HSE06 (relaxed in HSE06) predicts that interstitial molecular N2 in amorphous InGaZnO4 (cavity-adjacent position occupied in the 0 charge state by molecular N2, both N atoms uncoordinated by metal, ε_F at the CBM, chemical potential taken from N2 gas) (remark: a learned potential made the glass; not checked against measurements; without dispersion; one site in one model) has a formation energy in charge state 0 of 0.27 eV.

HSE predicts that intralayer interstitial Ti in free-standing monolayer MoTe2 (2H phase) (remark: such values missed their lab check) has a transition level ε(+/0) measured from the VBM of 0.00 eV, a transition level ε(+/0) measured down from the CBM of 1.57 eV, an ε(+1/0) − E_vac of -5.22 eV, a transition level ε(0/-) measured from the VBM of 1.27 eV, a transition level ε(0/-) measured down from the CBM of 0.30 eV and an ε(0/-1) − E_vac of -3.95 eV.

r²SCAN predicts that an O atom (bonded to 3 In; to 4 In without the defect; 2.10 Å from the defect) at an O vacancy (charge +2; the missing O was bonded to 2 In and 1 Zn; nearest metals In at 2.3 Å, In at 2.6 Å, Zn at 2.8 Å, Ga at 2.9 Å and Ga at 3.4 Å) in a-InGaZnO (In:Ga:Zn = 3:2:1) (remark: not checked against measurements; a learned potential made the glass; without the cell's charged background, about 0.2 eV higher per unit of positive charge; with the core hole its sign may differ) has an initial-state ΔBE(O 1s) vs. the O mean in the defect-free film of 0.88 eV and an initial-state oxygen 1s core-electron binding energy minus that of the same atom without the defect of 0.35 eV.

HSE06-D3(BJ)//r²SCAN+rVV10 gives the etch step Cl2(g) → Cl (on a further Si) + Cl (on a further Si), with the surface's Si-Si parted (the first reaction of Cl2 near the C-Si back bond of (*Si)2CCl2; once the site has reacted with 1 Cl2; C in place of the reacting Si atom) on Si(100)-(2×1), with one Cl on each dimer atom (1.18 nm² cell) (remark: not checked against measurements; includes the strain of a crowded layer) a binding energy of the reactant to the surface (negative if bound) of -0.25 eV and a ΔE_rxn from isolated reactants to product of -1.64 eV.

r²SCAN+rVV10 predicts that a Ga dangling bond (backed by three N) near the interface of SiO2 on the polar faces of GaN (0.7 Å into the GaN from interface 1, the Ga face, (0001), of GaN against SiO2, total charge 0, reaction: among the atoms of Ga• + HF, a step that breaks N-Ga, Ga-F and O-H and forms Ga-H, Ga-F and Ga-O) (remark: one path at one site in one model; a more direct path may be much lower; more than one step, with one saddle converged; not checked against measurements) has a barrier for the forward reaction of 1.77 eV and a barrier height for the reverse reaction of 0.59 eV.

rev-vdW-DF2//r²SCAN+rVV10 predicts that the reaction ZnI* + F* + HI(g) → ZnI2* + HF(g) at a top Zn atom (originally bonded to 4 F and 1 O) on fluorinated (10-10)-oriented wurtzite ZnO, fluorine areal density 11.9×10¹⁴ cm⁻² (in-plane supercell area: 1.34 nm2) (remark: not checked against measurements; a state may be metastable; the surface is metastable, as it has a lower form) has a ligand-uptake reaction energy of -0.56 eV.

transition-state theory on optB88-vdW//r²SCAN+rVV10 predicts that the reaction Ta(NtBu)(NMe2)3 → TaC10H27N4* (in which the surface's N-Si bond parts; Ta(NtBu)(NMe2)3 = (tert-butylimido)tris(dimethylamido)tantalum) on a-Si3N4 with 4.3 NH2/nm² and 4.3 NH/nm² (supercell area 1.16 nm², p_gas = 10 Pa) (remark: r2SCAN+rVV10 missed its lab check on sticking probabilities; crowded by its periodic images; its edge-sharing tetrahedra may be unusually reactive; one patch of a glass that a learned potential made; the slab has a lower form; with estimated vibrations) has a log10 of the rate constant from the adsorbed state in s⁻¹ at 250 °C of -0.7.

r²SCAN+rVV10 predicts that an isolated Ni adatom on Ta(110) (unreacted adsorbed state) (remark: this method missed its lab check) has an adsorption energy relative to the isolated gas-phase atom (positive = exothermic) of 4.96 eV.

scalar-relativistic r²SCAN gives the nitrogen–lead neutral-atom pair in isolation (lowest state found, a positive value means Pb is the positive end of the dipole) an electric dipole moment at an internuclear distance of 1.1 Å of -0.99 D, an electric dipole moment at an internuclear distance of 1.2 Å of 0.33 D, an electric dipole moment at an internuclear distance of 1.3 Å of 1.26 D, an electric dipole moment at an internuclear distance of 1.4 Å of 1.91 D, an electric dipole moment at an internuclear distance of 1.5 Å of 2.41 D and an electric dipole moment at an internuclear distance of 1.6 Å of 2.83 D.

r²SCAN on r²SCAN+rVV10 geometries predicts that an O atom (in C7H19HfN2O; bonded to C and Hf; accepting an H bond from O) of the adsorbed product of the step O-Hf(NEtMe)3* + MeOH → O-Hf(NEtMe)2(OMe)* + HNEtMe (earlier: Hf(NEtMe)4 binds at O-H and loses NEtMe as HNEtMe) on silanol-terminated SiO2 (α-cristobalite, (101) face) with 4.9 single ≡Si–OH sites per nm² (at a coverage of 0.61/nm²) (remark: the product may have lower forms) has a Bader atomic charge q(O) in the electronic ground state of -1.23 e, a final-state partial charge on O from Bader analysis, including the charge of the core hole of -0.71 e and a Bader electron gain ΔN of the adsorbate in response to core ionization (overestimates the transferred charge) of 0.13.

DFT-LDA predicts that a 3-monolayer WSe2 film with AbA–BcB–CaC stacking order (planes listed from the bottom, A/B/C for anions, vertical displacement field given as D/ε0, positive values point upward, coordinates frozen, lower vacuum potential subtracted from upper, not counting the external field's own drop) (remark: not checked against measurements) has an electrostatic potential step Δφ at 2 V/nm of 3240.3 mV.

r²SCAN on r²SCAN+rVV10 geometries predicts that a C atom (bonded to 2 H and 2 C; one of 2 alike) of intact adsorbed tricarbonyl(1,3-cyclohexadiene)ruthenium on OH-terminated m-HfO2(-111) (terminal OH: 2.3 nm⁻², bridging OH: 2.3 nm⁻²) (at a coverage of 0.76/nm²) has a Bader atomic charge q(C) in the electronic ground state of 0.11 e, a final-state partial charge on C from Bader analysis, including the charge of the core hole of -1.04 e and a Bader electron gain ΔN of the adsorbate in response to core ionization (overestimates the transferred charge) of 0.07.

RPBE ΔSCF on r²SCAN+rVV10 geometries predicts that a C atom (in C2H5; bonded to 2 H and C, and to 3 W of the surface) of reacted ZnEt2 (split into C2H5Zn (on W) and C2H5 (on W)) on adsorbate-free W(110) (at a coverage of 0.88/nm²) (remark: its lab check passed, but had no case like this; other products may be lower) has an E_B(C 1s) (E_F = 0, calibrated to one experimental line) of 284.86 eV.

harmonic transition-state theory on optB88-vdW//rev-vdW-DF2 predicts that bond cleavage in MoO(NH)Cl2* yielding MoO(NH)Cl* and Cl* on the Mo/N-terminated (001) facet of β-phase Mo2N (remark: the same calculation in rev-vdW-DF2 missed its lab check on barriers; the program warned about an electronic state) has a base-10 logarithm of the forward reaction rate constant in s⁻¹ at 200 °C of 9.3, a base-10 logarithm of the forward reaction rate constant in s⁻¹ at 300 °C of 9.9, a base-10 logarithm of the forward reaction rate constant in s⁻¹ at 400 °C of 10.4 and a log10 of the reverse reaction rate per site in s⁻¹ at unit coverages and 300 °C of 12.0.

RPBE predicts that Cu self-diffusion along the coincidence interface of Cu(111) with Ti(0001) (matched at 4:3 surface cells, rotated by 30°, Ti strained by -0.6% and -0.6%) (remark: the same calculation in r2SCAN missed its lab check; an idealized interface; may depend on the cell's width) has a Cu self-interstitial formation energy of 1.51 eV.

r²SCAN gives an O atom (bonded to 3 In and 1 Zn at 2.05 to 2.24 Å) in a-InGaZnO (In:Ga:Zn = 4:1:1) (quenched structure 2, no defects) (remark: such values missed their lab check; a learned potential made the glass) a ¹⁷O quadrupolar coupling constant C_Q of 1.79 MHz and an asymmetry parameter η of the electric field gradient tensor of 0.33.

rev-vdW-DF2 gives RuO(tmm) adsorbed on Ru(10-15) (tmm: trimethylenemethane) (remark: this method missed its lab check) a formation energy relative to Ru(s), CH4(g), H2O(g) and H2(g) of 1.63 eV.

a mean-field microkinetic model on rev-vdW-DF2 (worse than guessing on published processes) gives thermal ALD of CoAl on Al/Co-terminated CoAl(110) from Co(iPr-dad)2, then Al(CH3CH(CH2)CH3)3 (doses: 10 Pa for 2 s then 100 Pa for 10 s, with 5 s purges, iPr-dad: 1,4-diisopropyl-1,4-diazabutadiene) (remark: this model missed its lab check; the model has no sink for the precursor's carbon, so any that stays limits growth; no growth of CoAl, with solid C favoured; that may be false, as this functional puts deposition too far uphill) a net Al atom uptake per ALD cycle at 400 °C of 0.00 atoms/nm² and a net Co atom uptake per ALD cycle at 400 °C of 0.00 atoms/nm².

ωB97M-V//ωB97X-D3(BJ) predicts that the gas-phase dissociative electron attachment e⁻ + AlMe2(NEt2) → AlMe(NEt2)⁻ + CH3 (remark: not checked against measurements) has a thermochemical onset at 0 K of 2.60 eV.

RPBE-D3//r²SCAN+rVV10 predicts that SiH4 adsorbed on chlorinated α-Al2O3(0001), with 5.1 terminal Cl and 5.1 bridging OH per nm² (adsorbed without dissociation, 0.73/nm²) (remark: not checked against measurements) has an adsorption energy (negative if bound) of -0.15 eV.

r²SCAN+rVV10 gives the reaction SiMe3(NMe2) → SiMe3* + NMe2* (dissociative adsorption) on bare rutile SnO2(110) (1.29 nm² simulation cell) (remark: this method missed its lab check on barriers; a spin crossing wasn't calculated; charge probably enters the slab's conduction band, so it's sensitive to the k-mesh and method; sensitive to the slab's thickness; the path was followed in a higher electronic state) an activation energy for the back reaction of 1.75 eV.

HSE06 on r²SCAN geometries predicts that an O atom (bonded to 1 In and 2 Ga; 3.66 Å from the defect) at an O vacancy holding one H (charge +1; as H on metal; the missing O was bonded to 1 In and 3 Ga; nearest metals Ga at 2.1 Å, Ga at 2.1 Å, In at 2.2 Å, Ga at 2.4 Å and Ga at 3.2 Å) in amorphous In-Ga-O with In:Ga = 1:2 (remark: such values missed their lab check; a learned potential made the glass) has a ¹⁷O quadrupolar coupling constant C_Q of 4.65 MHz.

PBEsol on r²SCAN geometries predicts that diffusion of interstitial manganese in NiSi (Pnma, orthorhombic) (short axis b, intermediate axis a, long axis c) (remark: not checked against measurements) has a migration energy along [010] of 2.57 eV, an activation energy for migration within the (100) plane of 3.16 eV, an upper-bound activation energy for migration in three dimensions of 3.16 eV, a formation energy of the highest transition state for Mn migration, referenced to bulk Mn of 3.72 eV, a ΔE (true interstitial − most stable form, on a host atom's site) of 1.24 eV and an interstitial migration energy E_m along a path that never takes a substitutional site of 1.91 eV.

PBE0-D3(BJ) on r²SCAN+rVV10 geometries predicts that one triplet O2 molecule in Si30C10O55H30 supercell representing OSG (SiCOH) with 1 terminal methyl per 3 Si (at the migration bottleneck of one glass model, centred 1.66 Å from the nearest atom before gas insertion, tightest contact 2.32 Å from guest O to host H) (remark: not checked against measurements; the glass is a bond-switching model; the search can miss sites where the gas takes an electron or reacts; what the saddle joins is unconfirmed; the top is approximate, as no saddle converged) has a permeation energy barrier ΔE_perm (top of the easiest pathway through the glass, with the free gas as zero) of 0.43 eV and an E_a for diffusion (highest transition state on the easiest route through the glass vs. the most stable site) of 0.62 eV.